Simulation summary

compound & space group & theory & remark & result \\
\hline
Pb$_{5}$Sn$_{3}$Se$_{8}$ & R$\bar{3}$m & GGA-PBEsol & - & calculated E$_{gap}$ 0.0 eV \\
MgHg$_{3}$SeTe$_{3}$ & R3m & SOGGA & - & K$_{0}$ 43 GPa \\
oxygen difluoride & I4$_{1}$/amd & DD-r²SCANH & - & calculated E$_{gap}$ 12.3 eV \\
ScNiGa & P6$_{3}$/mmc & TPSS & doubtful: it includes the strain energy of another functional's geometry & enthalpy of formation -0.6 eV atom⁻¹ \\